Relaxed structures from a DFT study of the step Ge-O-H* + Hf(NMe2)4 → Ge-O-Hf(NMe2)3* + HNMe2 (earlier: GeCl4 binds at O-H and loses Cl as HCl, then H2O replaces the grafted group's Cl with OH, releasing HCl (three times)) on α-cristobalite SiO2(101) with 4.9 single silanols per nm²

They can include metastable forms, forms that only their symmetry keeps from distorting, and reference structures, such as a clean host or a free molecule. Many lattices were held, and may come from another functional. Learned potentials proposed many of the starting structures, and made any amorphous part.

A slab (6 C, 1 Ge, 35 H, 1 Hf, 3 N, 67 O and 32 Si atoms), relaxed in r2SCAN+rVV10 with the first 40 atoms held:
145
Lattice="12.8567 0 0 -2.0524 12.6918 0 0 0 24" pbc="T T F"
H 7.08 2.814 4.75
H 3.353 5.987 4.75
H -0.375 9.16 4.75
H 8.755 12.333 4.75
H 1.73 0.184 5.224
H 10.859 3.357 5.224
H 7.132 6.53 5.224
H 3.405 9.703 5.224
O 5.86 1.102 6.082
Si 6.589 2.542 6.105
O 2.133 4.275 6.082
Si 2.862 5.715 6.105
O 11.262 7.448 6.082
Si -0.866 8.888 6.105
O 7.535 10.621 6.082
Si 8.264 12.061 6.105
O 9.266 0.518 6.524
O 5.539 3.691 6.524
O 1.812 6.864 6.524
O 10.942 10.037 6.524
Si 2.254 0.294 6.593
O 0 2.816 6.648
Si 11.383 3.467 6.593
O 9.129 5.989 6.648
Si 7.656 6.64 6.593
O 5.402 9.162 6.648
Si 3.929 9.813 6.593
O 1.675 12.335 6.648
O 2.383 1.84 7.04
O 11.512 5.013 7.04
O 7.785 8.186 7.04
O 4.058 11.358 7.04
Si 5.232 0.017 7.095
Si 1.505 3.19 7.095
Si 10.634 6.363 7.095
Si 6.907 9.536 7.095
O 7.806 2.577 7.164
O 4.078 5.75 7.164
O 0.351 8.923 7.164
O 9.48 12.096 7.164
Si 9.106 1.72 7.595
O 10.411 2.672 7.618
Si 5.384 4.897 7.599
O 6.682 5.854 7.613
Si 1.65 8.064 7.607
O 2.951 9.024 7.616
Si 10.771 11.236 7.596
O -0.773 12.184 7.621
O 5.195 0.566 8.62
O 1.555 3.801 8.592
O 10.687 7.025 8.563
O 6.962 10.211 8.558
O 8.884 1.146 9.087
O 5.246 4.332 9.105
O 1.485 7.473 9.104
O 10.479 10.644 9.067
O 5.519 8.534 9.931
O 9.348 5.284 9.969
Si 10.069 6.731 10.017
Si 6.325 9.933 10.004
Si 4.665 0.429 10.142
O 0.237 2.11 10.098
Si 0.964 3.551 10.073
O -0.093 4.729 10.408
O 9 7.883 10.387
O 5.304 11.124 10.388
O 1.801 11.747 10.387
O 3.718 1.69 10.483
O -0.291 10.109 10.526
O 10.975 0.661 10.636
Si 9.511 1.319 10.57
Si 5.798 4.587 10.609
Si 2 7.668 10.631
Si 11.095 10.771 10.554
O 7.256 3.934 10.842
O 3.49 7.072 10.829
O 9.638 2.871 10.992
O 5.932 6.16 10.958
O 2.095 9.229 11.03
O -1.585 12.315 10.998
O 5.943 0.509 11.14
Si 12.484 1.001 11.113
Si 8.813 4.255 11.107
O 11.247 6.776 11.123
Si 5.026 7.491 11.074
O 7.497 9.925 11.119
O 2.139 3.643 11.186
Si 1.126 10.515 11.198
Si -0.311 5.893 11.516
Si 8.796 9.039 11.503
Si 5.17 12.296 11.489
O 8.532 0.528 11.587
Si 3.501 2.865 11.582
O 4.751 3.884 11.606
O 0.987 6.852 11.596
O 10.104 9.988 11.575
O 5.225 8.207 12.532
O 12.532 1.568 12.628
O 9.033 4.923 12.578
O 0.872 10.791 12.757
H 9.944 4.902 12.909
H 6.123 8.153 12.892
O 8.41 8.369 12.938
O -0.711 5.229 12.951
H 4.988 10.598 12.974
O 4.958 11.568 12.957
O 3.328 2.279 13.083
H -0.226 4.447 13.235
H 8.824 7.528 13.159
H 0.178 1.008 13.252
H 3.996 1.606 13.377
H 2.089 1.204 13.725
H 9.149 2.025 13.826
O 4.546 0.098 13.937
O 1.691 0.36 14.031
H 7.059 3.191 14.117
Ge 0.985 11.907 14.1
H 9.333 0.364 14.386
C 8.904 1.335 14.647
N 7.472 1.244 14.839
H 6.513 9.431 14.805
C 6.878 2.561 15.002
Hf 4.153 12.366 15.039
H 5.792 2.493 15.139
H 6.853 11.127 15.175
H 4.256 8.527 15.319
C 6.285 10.251 15.507
H 9.414 1.704 15.551
N 4.866 10.537 15.581
O 0.993 10.982 15.578
H 7.284 3.09 15.878
H 3.818 1.494 16.018
C 4.11 9.374 16.007
H 3.039 9.593 16.041
H 1.644 11.454 16.162
H 6.69 9.954 16.487
N 3.03 12.67 16.782
C 4.164 1.094 16.976
H 4.42 9.039 17.01
H 3.273 0.787 17.546
H 4.634 1.919 17.532
H 4.118 11.306 17.963
C 3.421 12.136 18.082
H 2.545 11.776 18.646
H 5.96 0.212 18.704

A slab (6 C, 1 Ge, 35 H, 1 Hf, 3 N, 67 O and 32 Si atoms), relaxed in rev-vdW-DF2 with the first 40 atoms held:
145
Lattice="12.8567 0 0 -2.0524 12.6918 0 0 0 24" pbc="T T F"
H 7.08 2.814 4.75
H 3.353 5.987 4.75
H -0.375 9.16 4.75
H 8.755 12.333 4.75
H 1.73 0.184 5.224
H 10.859 3.357 5.224
H 7.132 6.53 5.224
H 3.405 9.703 5.224
O 5.86 1.102 6.082
Si 6.589 2.542 6.105
O 2.133 4.275 6.082
Si 2.862 5.715 6.105
O 11.262 7.448 6.082
Si -0.866 8.888 6.105
O 7.535 10.621 6.082
Si 8.264 12.061 6.105
O 9.266 0.518 6.524
O 5.539 3.691 6.524
O 1.812 6.864 6.524
O 10.942 10.037 6.524
Si 2.254 0.294 6.593
O 0 2.816 6.648
Si 11.383 3.467 6.593
O 9.129 5.989 6.648
Si 7.656 6.64 6.593
O 5.402 9.162 6.648
Si 3.929 9.813 6.593
O 1.675 12.335 6.648
O 2.383 1.84 7.04
O 11.512 5.013 7.04
O 7.785 8.186 7.04
O 4.058 11.358 7.04
Si 5.232 0.017 7.095
Si 1.505 3.19 7.095
Si 10.634 6.363 7.095
Si 6.907 9.536 7.095
O 7.806 2.577 7.164
O 4.078 5.75 7.164
O 0.351 8.923 7.164
O 9.48 12.096 7.164
Si 9.106 1.715 7.618
O 10.42 2.672 7.65
Si 5.385 4.893 7.619
O 6.692 5.855 7.645
Si 1.652 8.06 7.631
O 2.961 9.026 7.647
Si 10.771 11.231 7.618
O -0.764 12.184 7.653
O 5.197 0.576 8.633
O 1.558 3.806 8.606
O 10.689 7.033 8.575
O 6.968 10.223 8.567
O 8.863 1.134 9.117
O 5.232 4.313 9.131
O 1.476 7.465 9.139
O 10.463 10.627 9.095
O 5.503 8.527 9.938
O 9.341 5.266 9.983
Si 10.052 6.733 10.033
Si 6.306 9.942 10.014
O 0.218 2.095 10.109
Si 0.944 3.55 10.09
Si 4.644 0.435 10.159
O -0.133 4.732 10.412
O 8.958 7.883 10.392
O 5.263 11.136 10.381
O 1.78 11.738 10.396
O 3.678 1.7 10.493
Si 9.503 1.295 10.61
Si 5.8 4.573 10.642
O -0.295 10.059 10.565
Si 11.09 10.747 10.594
O 10.966 0.604 10.665
Si 2 7.656 10.679
O 7.256 3.885 10.876
O 3.494 7.035 10.879
O 9.668 2.854 11.043
O 5.969 6.155 10.989
O -1.562 12.299 11.044
Si 12.478 0.984 11.149
Si 8.818 4.239 11.146
Si 5.037 7.484 11.11
O 2.117 9.224 11.097
O 5.91 0.527 11.192
O 2.105 3.657 11.236
O 11.225 6.799 11.164
O 7.47 9.951 11.155
Si 1.121 10.509 11.246
Si 8.763 9.032 11.536
Si 5.136 12.283 11.527
O 8.513 0.515 11.647
Si 3.478 2.867 11.623
Si -0.337 5.885 11.551
O 10.09 9.972 11.632
O 4.739 3.891 11.657
O 0.978 6.839 11.656
O 9.03 4.929 12.623
O 5.251 8.22 12.571
O 12.513 1.57 12.671
O 0.847 10.807 12.81
H 6.168 8.166 12.918
H 9.954 4.912 12.955
O -0.758 5.195 12.986
O 8.344 8.337 12.968
H 4.984 10.536 12.987
O 4.906 11.515 12.986
O 3.316 2.268 13.133
H -0.292 4.379 13.244
H 8.738 7.467 13.168
H 0.178 1.015 13.304
H 4.002 1.597 13.438
H 2.083 1.24 13.806
O 4.535 0.106 14.039
H 9.273 1.734 14.007
O 1.66 0.395 14.122
Ge 0.951 11.917 14.178
H 7.308 3.108 14.324
H 9.286 0.042 14.545
C 8.954 1.055 14.824
N 7.513 1.106 15.013
H 4.291 8.4 15.07
Hf 4.131 12.263 15.132
C 7.043 2.474 15.196
H 6.627 9.383 15.181
H 5.945 2.507 15.309
H 2.908 9.427 15.548
N 4.792 10.395 15.626
H 9.501 1.358 15.741
O 0.953 10.964 15.65
C 3.966 9.203 15.762
H 6.805 11.036 15.83
C 6.194 10.119 15.894
H 7.484 2.946 16.098
H 3.959 1.519 16.196
H 1.631 11.431 16.24
H 4.019 8.794 16.794
H 6.335 9.705 16.914
N 3.014 12.538 16.899
C 4.263 1.044 17.143
H 3.337 0.802 17.706
H 4.817 1.799 17.739
H 3.939 10.993 18.012
C 3.351 11.907 18.176
H 2.436 11.637 18.744
H 3.943 12.587 18.824

A slab (6 C, 1 Ge, 35 H, 1 Hf, 3 N, 67 O and 32 Si atoms), relaxed in PBEsol with the first 40 atoms held:
145
Lattice="12.8567 0 0 -2.0524 12.6918 0 0 0 24" pbc="T T F"
H 7.08 2.814 4.75
H 3.353 5.987 4.75
H -0.375 9.16 4.75
H 8.755 12.333 4.75
H 1.73 0.184 5.224
H 10.859 3.357 5.224
H 7.132 6.53 5.224
H 3.405 9.703 5.224
O 5.86 1.102 6.082
Si 6.589 2.542 6.105
O 2.133 4.275 6.082
Si 2.862 5.715 6.105
O 11.262 7.448 6.082
Si -0.866 8.888 6.105
O 7.535 10.621 6.082
Si 8.264 12.061 6.105
O 9.266 0.518 6.524
O 5.539 3.691 6.524
O 1.812 6.864 6.524
O 10.942 10.037 6.524
Si 2.254 0.294 6.593
O 0 2.816 6.648
Si 11.383 3.467 6.593
O 9.129 5.989 6.648
Si 7.656 6.64 6.593
O 5.402 9.162 6.648
Si 3.929 9.813 6.593
O 1.675 12.335 6.648
O 2.383 1.84 7.04
O 11.512 5.013 7.04
O 7.785 8.186 7.04
O 4.058 11.358 7.04
Si 5.232 0.017 7.095
Si 1.505 3.19 7.095
Si 10.634 6.363 7.095
Si 6.907 9.536 7.095
O 7.806 2.577 7.164
O 4.078 5.75 7.164
O 0.351 8.923 7.164
O 9.48 12.096 7.164
Si 9.108 1.718 7.614
O 10.419 2.672 7.638
Si 5.387 4.896 7.612
O 6.689 5.857 7.633
Si 1.653 8.063 7.627
O 2.959 9.026 7.635
Si 10.772 11.233 7.614
O -0.766 12.183 7.641
O 5.201 0.561 8.633
O 1.554 3.783 8.612
O 10.698 7.033 8.567
O 6.949 10.214 8.569
O 8.878 1.166 9.125
O 5.249 4.33 9.127
O 1.495 7.495 9.146
O 10.465 10.646 9.094
O 5.467 8.548 9.946
O 9.345 5.265 9.956
Si 10.059 6.724 10.016
Si 6.3 9.939 10.021
O 0.217 2.085 10.134
Si 0.955 3.528 10.099
Si 4.642 0.423 10.153
O -0.11 4.717 10.42
O 8.964 7.869 10.365
O 5.286 11.143 10.419
O 1.759 11.742 10.379
O 3.7 1.701 10.481
Si 9.483 1.337 10.628
Si 5.788 4.605 10.641
O -0.326 10.086 10.594
Si 11.057 10.757 10.603
O 10.942 0.657 10.72
Si 1.977 7.686 10.697
O 7.248 3.952 10.911
O 3.471 7.093 10.942
O 5.929 6.183 10.986
O 9.63 2.889 11.077
O 11.23 6.789 11.14
Si 5.02 7.519 11.134
O 2.061 9.245 11.135
O 7.472 9.926 11.146
O -1.618 12.298 11.077
O 5.893 0.503 11.197
Si 12.461 1.001 11.191
O 2.117 3.63 11.238
Si 8.813 4.289 11.153
Si 1.088 10.544 11.259
Si -0.341 5.876 11.538
Si 8.755 8.999 11.517
Si 5.135 12.296 11.547
Si 3.498 2.856 11.615
O 4.734 3.903 11.642
O 10.067 9.952 11.623
O 8.486 0.559 11.654
O 0.96 6.84 11.651
O 9.069 5.026 12.597
O 5.3 8.239 12.584
O 12.531 1.58 12.706
O 0.838 10.897 12.808
H 10.013 5.02 12.886
H 6.246 8.199 12.863
O 8.328 8.267 12.925
O -0.793 5.193 12.964
H 8.653 7.351 13.04
O 4.91 11.57 13.027
O 3.362 2.257 13.123
H 5.011 10.593 13.055
H -0.381 4.34 13.193
H 0.279 1.053 13.307
H 4.036 1.564 13.445
H 2.152 1.326 13.747
O 4.518 0.152 14.092
O 1.676 0.505 14.082
Ge 0.917 11.989 14.182
H 9.288 1.515 14.288
H 7.098 12.466 14.617
H 4.05 8.367 14.898
C 8.939 0.774 15.038
H 7.514 3.037 15.025
Hf 4.068 12.193 15.186
N 7.533 0.939 15.328
H 6.429 9.162 15.252
H 2.71 9.456 15.381
C 3.746 9.153 15.62
N 4.648 10.288 15.585
O 0.87 11.041 15.637
C 7.229 2.278 15.784
H 9.567 0.901 15.946
C 5.997 9.915 15.947
H 6.15 2.397 15.987
H 6.673 10.79 15.951
H 1.606 11.468 16.223
H 3.933 1.443 16.298
H 3.727 8.689 16.631
H 7.772 2.527 16.721
N 2.901 12.385 16.928
H 6.033 9.469 16.965
C 4.199 0.902 17.224
H 3.252 0.668 17.757
H 4.771 1.599 17.873
H 3.742 10.741 17.951
C 3.192 11.672 18.163
H 2.258 11.412 18.707
H 3.807 12.286 18.856
